Calculated properties

According to r2SCAN, Pd diffusion along the Σ5 (210)[001] symmetric tilt grain boundary in fcc Cu (remark: this method missed its lab check) has an activation energy including any defect formation (along [001]) of 1.21 eV, an activation energy including any defect formation (along [1-20]) of 1.26 eV, an activation energy in the easiest direction minus the bulk's of -0.86 eV and an activation energy in the easiest direction minus the bulk's, plus the segregation energy of -1.21 eV. At the r2SCAN level, La diffusion in the Rh bulk (remark: this method missed its lab check) shows an activation energy including any defect formation of 2.70 eV. According to r2SCAN, intergranular diffusion of titanium along the Σ3(112)[11̄0] symmetrical tilt boundary of bcc molybdenum (remark: this method missed its lab check) has an activation energy including any defect formation (along [1-10]) of 4.14 eV, an activation energy including any defect formation (along [11-1]) of 4.00 eV, an activation energy in the easiest direction minus the bulk's of -0.56 eV and an activation energy in the easiest direction minus the bulk's, plus the segregation energy of -0.44 eV. According to PBEsol, Cl diffusion along the (10-11)[1-210] symmetric tilt grain boundary in hcp Ru (remark: the same calculation in r2SCAN missed its lab check) has an activation energy including any defect formation (along [1-210]) of 2.61 eV, an activation energy including any defect formation (along [10-1-2]) of 4.06 eV, an activation energy in the easiest direction minus the bulk's of -1.47 eV and an activation energy in the easiest direction minus the bulk's, plus the segregation energy of -2.19 eV.